TiN (100), bare, reaction GaCl3 → GaCl2* + Cl*, in-plane cell area 1.16 nm², pressure of the gas 10 Pa | transition-state theory on rev-vdW-DF2//r2SCAN+rVV10 (remark: this method missed its lab check on sticking probabilities; a higher saddle may lie on the way; other bonds change too; the saddle may be that of another motion) | log10 of the reverse rate constant in s⁻¹ (250 °C): 7.6
clean Co(0001), reaction MoCl5 → MoCl5* (between the inhibitors) at a full inhibitor layer of acetic acid (bound by AcOH → C2H3O2* + ½ H2; 6.8 per nm²), less one molecule per cell,, in-plane cell area 1.47 nm², pressure of the gas 10 Pa | transition-state theory on rev-vdW-DF2//r2SCAN+rVV10 (remark: not checked against measurements; from a constrained structure, not a true saddle; other bonds change too; the inhibitors move aside, over an unknown barrier; the top may be a constrained point on the way into the layer; with estimated vibrations) | log10 of the reverse rate constant in s⁻¹ (400 °C): 5.9